Computed values

La2RhGa7 intermetallic (No. 115) was studied in r²SCAN, where its electrons per atom (filled shells, Ga 4s) equals 1.0, its band centre from the Fermi level (filled shells, Ga 4s) equals -6.98 eV, its electrons per atom (filled shells, Ga 4p) equals 2.1 and its band centre from the Fermi level (filled shells, Ga 4p) equals -3.52 eV.
CaIrZnGa intermetallic (No. 12) was studied in r²SCAN, where its states at Fermi level with spin-orbit coupling equals 0.38 per eV per atom.